Computed values

Within hybrid DFT (HSE06), a neutral Cu interstitial defect (Cu_i) in Cd2STe in Pmn2_1, No. 31 (supercell size: 32 atoms, reference: pure elements) (remark: doubtful: it includes the strain energy of another functional's geometry) is found to have a defect formation energy of 1.90 eV.

AcKCl4 in P4/mmm, No. 123 was studied in HISS, where its calculated widest gap near the Fermi level equals 6.444 eV, its calculated gap between filled and empty levels equals 6.444 eV, its shear modulus (Hill average) equals 13.69 GPa, its Young's modulus (Hill average) equals 35.29 GPa, its elastic constant C11 equals 59.08 GPa and its elastic constant C12 equals 27.91 GPa.

Zn4AgNi in C2/m, No. 12 was studied in DFT-PBEsol, where its density of states within about 0.2 eV of the Fermi level equals 0.305 states/eV per atom.

Within HSE06+D3, a 2D slab of CdSbO2F in P2_1/m, No. 11 (2 monolayers) is found to have a calculated smallest direct gap of 3.215 eV.